Calculated properties

Task: estimate the PBEsol on r2SCAN geometries result for Nb substituting for Ru at the unstable stacking fault for 1/3[-12-10] slip on (10-10) in Ru [#194] (remark: not checked against measurements; the reference site may not be converged).
Answer: segregation energy at the site closest to the fault plane (negative = bound) -0.590 eV

Q: What does PBEsol + Boltzmann transport with a constant mean free path give for Y2CH2 [#164] (cell and coordinates from the r²SCAN meta-GGA) (remark: the same calculation in r2SCAN missed its lab check; the mean Hall coefficient's sign depends on the scattering that is assumed)?
A: The ordinary Hall effect (OHE) coefficient in a weak a-axis magnetic field at 295 K (negative for electrons) is -22.8 ×10⁻¹⁰ m³/C, the low-field ordinary Hall coefficient RH at 295 K for B ∥ c is -13.9 ×10⁻¹⁰ m³/C and the direction-averaged initial slope dρ_H/dB of the ordinary Hall resistivity at 295 K (negative if electron-like) is -19.9 ×10⁻¹⁰ m³/C.

Q: What does r2SCAN+rVV10 give for (cyclopentadienyl)tris(dimethylamido)hafnium adsorbed on a full inhibitor layer of acetic acid (bound by AcOH → C2H3O2* + ½ H2; 6.7 per nm²), less one molecule per cell, on Cu(111) (clean surface) (surface cell area 1.48 nm²) (remark: not checked against measurements)?
A: The molecular adsorption energy, E(surface + molecule) − E(surface) − E(molecule) is -0.75 eV.

Q: What does HSE06 on r2SCAN+rVV10 geometries give for ZrO2:Sr (Pca2₁, 3.12% cation-site substitution, 1.56% of O sites vacant for charge balance) ((111) thin film, in-plane biaxial strain -3%, one Zr31SrO63 quasirandom supercell, homogeneous ferroelectric switching along the Pbcm path in which O²⁻ penetrates the cation planes) (remark: not checked against measurements)?
A: The ferroelectric switching barrier is 130.8 meV per formula unit.

Q: What does DFT-r2SCAN give for a regular Al-O bond near the interface of amorphous Al2O3 on amorphous InGaZn4O7 (1.3 Å into the amorphous Al2O3 from interface 2, total charge 0, reaction: among the atoms of Al-O + HF, a step that breaks Ga-O, In-O, Zn-F, Zn-O, O-Al, O-H, Al-O and Al-O and forms In-O, Zn-O, O-Al, O-H, O-Al, Al-O, Al-F and Al-F) (remark: one path at one site in one model; a more direct path may be much lower; more than one step, with one saddle converged; only H's modes are counted, with one too many at the saddle; not checked against measurements)?
A: The vibrational zero-point term in the forward activation barrier for ¹H is 0.001 eV, the zero-point vibrational energy (ZPVE) correction to the forward barrier height, deuterium case is 0.001 eV, the ΔZPE‡_rev (H) is -0.021 eV, the zero-point energy correction to the reverse barrier for deuterium is -0.015 eV, the reaction-energy shift from zero-point motion for ¹H is 0.022 eV and the ZPE(final state) − ZPE(initial state), D isotope is 0.016 eV.

Task: estimate the ωB97M-V/SMD//B3LYP-D4 with 12 explicit outer waters and a learned potential's vibrations result for the aqueous conversion of [Cd(SO4)(H2O)5] (octahedral, singlet, ligand bound by 1 sulfuryl O) to [Cd(SO4)(H2O)6] (capped trigonal prismatic, singlet, ligand bound by 1 sulfuryl O) (balanced by liquid water; ligand, in any protonation state: sulfate) (remark: not checked against measurements; unsure by about 10 kJ/mol).
Answer: ΔG°(25 °C) 3.0 kJ mol⁻¹

Q: What does r2SCAN+rVV10 give for wurtzite-structure Al0.75Sc0.25N with 8.33% of its cation sites occupied by Y ((0001) film, 0% epitaxial strain, one Al32Sc12Y4N48 SQS supercell, single-domain state) (remark: this method missed its lab check)?
A: The d33,eff of a clamped film along the film normal is 10.60 pm/V.

Task: estimate the DFT-r2SCAN result for the N-S pair (NO–SO) in monoclinic HfO2 (charge state +1, at the O site coordinated by 3 Hf at 2.04–2.14 Å) (remark: such values missed their lab check).
Answer: O 1s binding energy shift relative to defect-free bulk in the initial-state approximation (single atom 2.6 Å from the defect centre) 0.24 eV, initial-state O 1s core-level binding-energy shift relative to the perfect crystal (single atom 2.7 Å from the defect center, lower value of the 2 inequivalent sites at that distance) 0.06 eV, O 1s BE shift vs. defect-free bulk in the initial-state approximation (single atom 2.7 Å from the defect centre, higher-valued of 2 environments at this distance) 0.24 eV, O 1s binding energy shift relative to defect-free bulk in the initial-state approximation (single atom 2.9 Å from the defect centre) 0.47 eV, initial-state O 1s core-level binding-energy shift relative to the perfect crystal (single atom 3.1 Å from the defect center, lower value of the 2 inequivalent sites at that distance) 0.05 eV and O 1s BE shift vs. defect-free bulk in the initial-state approximation (single atom 3.1 Å from the defect centre, higher-valued of 2 environments at this distance) 0.15 eV

Task: estimate the transition-state theory on rev-vdW-DF2//r2SCAN+rVV10 result for the reaction Si-H* + MoCl5 → Si-MoCl4* + HCl on Si(100)-(2×1), with one H on each dimer atom (1.18 nm² cell, gas at 10 Pa) (remark: this method missed its lab check on sticking probabilities; with estimated vibrations).
Answer: Arrhenius activation energy of the reaction from the adsorbed state at 250 °C 0.69 eV, log10 of the forward rate constant from the adsorbed state (s⁻¹) at 250 °C 5.7, log10 of the reverse rate constant in s⁻¹ at 250 °C 8.5 and log10 of the reaction probability per surface collision at 250 °C -4.9

Task: estimate the PBEsol ΔSCF on r2SCAN+rVV10 geometries result for a C atom (bonded to 2 F and C, and to Mo of the surface) of intact adsorbed hexafluorobutadiene on bare Mo(110) slab (adsorbed at a surface density of 0.89 × 10¹⁴ per cm²) (remark: not checked against measurements; at best metastable, as a reacted form is lower).
Answer: EB(C 1s) + Φ(adsorbate-free surface) − EB(C 1s, C bonded to 2 F and C in C4F6 gas) -3.64 eV

Task: estimate the DFT-r2SCAN result for a Ga atom (bonded to 4 O; 3.88 Å from the defect) at interstitial H (charge -1; as H on metal; nearest metals Zn at 1.7 Å, In at 1.8 Å, Ga at 2.8 Å, In at 3.2 Å and Zn at 3.2 Å) in amorphous In-Ga-Zn-O (In:Ga:Zn = 1:3:2) (remark: not checked against measurements; a learned potential made the glass; the structure isn't a minimum in HSE06; usually not the lowest form at this charge; without the cell's charged background, about 0.2 eV higher per unit of positive charge; with the core hole its sign may differ).
Answer: ΔEB(Ga 1s, initial state) with respect to the pristine-film Ga average -0.45 eV and initial-state Ga 1s core-level shift (CLS) from the same atom's binding energy in the pristine structure -0.33 eV

Q: What does ωB97M-V//ωB97X-D3(BJ) give for the gas-phase ion-pair formation e⁻ + SiHBrI → SiHI⁺ + Br⁻ + e⁻ (remark: not checked against measurements)?
A: The thermochemical threshold at 0 K is 8.05 eV.

Q: What does rev-vdW-DF2 on r2SCAN+rVV10 geometries give for single Zr atom on freestanding graphene with a divacancy whose 4 edge carbons each bind a single H (remark: not checked against measurements; leaving the opening costs more; a lower state that displaces an atom of the sheet isn't counted)?
A: The cross-layer diffusion barrier from the global-minimum site is 1.47 eV.

Q: What does LC-ωPBE-D3(BJ)/SMD//B3LYP-D4 give for the aqueous cleavage of the Sc-O bond of Sc(OH)F(H2O)-OSc(OH)2(H2O) (a cluster model of Sc2O3) by HCl (3 further explicit waters, etchant at 1 mol/L, its parts already together, a path on which the metal first binds the new group) (remark: this method missed its lab check; the metal has fewer neighbors than in many solids, so may react far more easily than its film; the metal may hold too few waters; ωB97M-V's barriers on metals are below measured ones; forms with a further bridge, which can be much lower, were left out)?
A: The Gibbs free energy of activation ΔG‡ at 25 °C for the greatest climb from the reactants or any previously reached minimum is 53.2 kJ mol⁻¹ and the common logarithm of the transition-state theory (TST) rate per bond per second with 1 molar pre-associated etchant at 25 °C is 3.5.

Q: What does ωB97M-V//ωB97X-D3(BJ) give for the gas-phase dissociation HfCl2(OtBu)⁺ → HfCl(OtBu) + Cl⁺ (remark: not checked against measurements; the spin-orbit correction may lower a closed shell slightly too much)?
A: The reaction energy for dissociation at 0 K is 11.10 eV.

Task: estimate the r2SCAN-D4//ωB97X-D3(BJ) result for gaseous SrF (name: strontium monofluoride) (remark: not checked against measurements).
Answer: vertical ionisation energy (VIE) 5.39 eV, adiabatic IE 5.30 eV, VEA 0.79 eV, EA_adiab 0.78 eV and vertical photodetachment energy of the anion 0.84 eV

Q: What does optB88-vdW//rev-vdW-DF2 give for B6 P1 [#166] (remark: not checked against measurements)?
A: The harmonic formation enthalpy at 298 K relative to α-B and black P is -0.303 eV atom⁻¹.

Task: estimate the LAK on r2SCAN geometries result for an O atom (bonded to 3 Ga at 1.86 to 1.89 Å) in amorphous In-Ga oxide (In:Ga = 1:2) (defect-free, quenched sample 1) (remark: such values missed their lab check; a learned potential made the glass).
Answer: ¹⁷O C_Q 3.39 MHz

Q: What does ωB97M-V//ωB97X-D3(BJ) give for GaH2(NiPr2)⁺ → GaH2⁺ + NiPr2 (gas phase) (remark: not checked against measurements)?
A: The reaction energy for dissociation at 0 K is 2.89 eV.

Q: What does LAK + Boltzmann transport with a constant mean free path give for HfCoAs [Pnma] (r2SCAN structure, axes b < a < c) (remark: not checked against measurements; its Fermi surface is small, so slight doping could change this greatly)?
A: The [ρ(B) − ρ(0)]/ρ(0) (orbital, B ⊥ J, mean of three axes, Bλ = 100 T nm) is 5.4 %, the [ρ(B) − ρ(0)]/ρ(0) (orbital, B ⊥ J, mean of three axes, Bλ = 1000 T nm) is 170 %, the orbital Δρ/ρ (B ∥ I, three-axis average, Bℓ = 100 T nm) is 0.85 % and the orbital Δρ/ρ (B ∥ I, three-axis average, Bℓ = 1000 T nm) is 13 %.

Q: What does rev-vdW-DF2 on r2SCAN+rVV10 geometries give for one Ar atom in vitreous HfSiO4 (remark: not checked against measurements; a learned potential made the glass; in some cells the top is approximate, as no saddle converged)?
A: The energy barrier for permeation from the gas phase to the highest saddle point on the most favourable path through the glass, median across 5 simulation cells is 2.17 eV and the migration barrier from the lowest-energy site to the highest saddle point on the most favorable path through the glass, median across 5 simulation cells is 2.04 eV.

Task: estimate the BEEF-vdW on rescaled rev-vdW-DF2 geometries result for C_Ta in Ta(110) (site depth 2.2 Å) (relaxed C position: off-site) (remark: the same calculation in rev-vdW-DF2 missed its lab check on pure metals; metastable, as a structure with a displaced host atom lies over 1 eV lower).
Answer: E_sub (C from CH4(g) − 2 H2(g), Ta to Ta(s)) 2.94 eV and segregation energy ΔE_seg referenced to a like site 4.6 Å beneath the surface (negative values favour this site) -0.16 eV

Q: What does PBEsol ΔSCF on HSE06 geometries give for a Si atom (bonded to 3 O at 1.61 to 1.66 Å and 1 Si at 2.55 Å; 1.4 Å from the defect's centre; 2.8 Å into the amorphous SiO2 from the interface) at an O vacancy (charge 0; 3.8 Å into the amorphous SiO2 from the interface) in a stack of Si(111) with an overlayer of SiO2 (remark: atoms' shifts narrowly missed their lab check; one small model of the interface; the frozen core made Si's shifts 12% too large in test molecules; includes this model's interface dipole)?
A: The silicon 2p core-electron binding energy relative to its average inside the Si with the defect absent is 2.89 eV, the initial-state contribution to the Si 2p core-level shift relative to the mean line position inside the defect-free Si is 1.42 eV and the final-state relaxation part of the Si 2p chemical shift vs. the average line inside defect-free silicon is 1.47 eV.

Q: What does ωB97X-D3(BJ) give for gaseous Sb(OMe) (name: methoxoantimony)?
A: The E_ZPE is 1.120 eV, the lowest harmonic vibrational wavenumber is 104 cm^-1 and the highest ν_harm is 3118 cm^-1.

Q: What does DFT-r2SCAN give for an In atom (bonded to 6 O at 2.07 to 2.29 Å) in amorphous In-Ga-Zn-O (In:Ga:Zn = 3:1:1) (defect-free quenched configuration #1) (remark: such values missed their lab check, which had only other elements; a learned potential made the glass)?
A: The ¹¹⁵In nuclear quadrupole coupling constant (C_Q) is 140 MHz and the quadrupolar asymmetry is 0.89.

Task: estimate the HSE06 ΔSCF result for a Si atom (bonded to 3 O at 1.58 to 1.74 Å and 1 N at 1.69 Å; 1.8 Å from the defect's centre; 1.6 Å into the amorphous Si4O5N2 from the interface) at an N vacancy (charge +1; 3.0 Å into the amorphous Si4O5N2 from the interface) in a stack of Si4O5N2 on Si(001) (remark: atoms' shifts narrowly missed their lab check; one small model of the interface; atoms move off their sites; the frozen core made Si's shifts 12% too large in test molecules).
Answer: change in the same atom's Si 2p binding energy on introducing the defect 1.57 eV

Q: What does DFT-r2SCAN give for a free-standing (111) slab, 1.15 nm thick, of Al [#225] (5 atomic layers thick, top surface covered by an ordered hydrogen overlayer at 7.3 atoms nm⁻², T = 300 K, current ∥ [1-21]) (remark: not checked against measurements; the adsorbed layer is unstable against desorbing as molecules)?
A: The conductance per unit width in the ballistic limit is 15.0 G₀/nm, the G_ballistic/A is 1.01 ×10¹⁵ S/m², the ratio of ballistic conductance per cross-sectional area to that of the bulk is 0.709, the σ/σ_bulk in the constant relaxation time approximation with τ = τ_bulk is 0.458 and the ballistic conductance normalized to the clean-film value in the same crystallographic direction is 0.705.

Task: estimate the transition-state theory on ωB97M-V//r2SCAN+rVV10 with a CCSD(T) cluster correction result for the reaction O-SiH(NMe2)2* + H2O → O-SiH(NMe2)(OH)* + HNMe2 (co-reactant's ligand exchange; following O-H* + SiH(NMe2)3 → O-SiH(NMe2)2* + HNMe2; the grafted Si is bonded to one O of the surface) on α-cristobalite SiO2(101) with 4.9 Q3 silanols (single Si-OH) per nm² (1.63 nm² supercell) (remark: r2SCAN+rVV10 missed its lab check on barriers; a higher saddle may lie on the way).
Answer: common logarithm of the barrier-crossing frequency per free site, in s⁻¹, from the gas at 1 Torr and 100 °C -3.1, common logarithm of the barrier-crossing frequency per free site, in s⁻¹, from the gas at 1 Torr and 200 °C -2.2, common logarithm of the barrier-crossing frequency per free site, in s⁻¹, from the gas at 1 Torr and 300 °C -1.7, common logarithm of the barrier-crossing frequency per free site, in s⁻¹, from the gas at 1 Torr and 400 °C -1.3, common logarithm of the rate constant in s⁻¹ for the adsorbed reactant to cross the barrier at 100 °C -0.4 and common logarithm of the rate constant in s⁻¹ for the adsorbed reactant to cross the barrier at 200 °C 2.2

Task: estimate the r2SCAN+rVV10 result for an O atom (in CO; bonded to C) of reacted Mo(CO)6 (split into C5MoO5 (on Ir and O) and CO (on Ir)) on Ir(111) surface with a 1/4 ML (2×2) oxygen overlayer in fcc hollow sites (adsorbed at a surface density of 0.98 × 10¹⁴ per cm²) (remark: other products may be lower).
Answer: length of the O–C bond 1.18 Å and height above the topmost non-hydrogen atom of the adsorbate-free surface 1.5 Å

Q: What does HSE06 on r2SCAN geometries give for an O atom (bonded to 2 In and 3 Zn at 1.95 to 2.52 Å) in amorphous In-Zn-O with In:Zn = 1:5 (defect-free quenched configuration #1) (remark: such values missed their lab check; a learned potential made the glass)?
A: The ¹⁷O C_Q is -1.76 MHz.

Q: What does DFT-PBEsol give for orthorhombic Pca2₁ ZrO2 (coherent (nucleation-free) switching via the tetragonal phase, (001) film, +1% biaxial strain) (remark: not checked against measurements)?
A: The ferroelectric switching barrier is 43.6 meV per formula unit and the c-axis spontaneous polarization, half the polarization change on switching is 50.8 μC/cm2.

Task: estimate the RPBE on r2SCAN geometries result for Nb substituting for Ta in amorphous Ta2N (mean of the per-site values) (remark: not checked against measurements; a learned potential made the glass).
Answer: substitutional energy with respect to bulk niobium and bulk tantalum -0.10 eV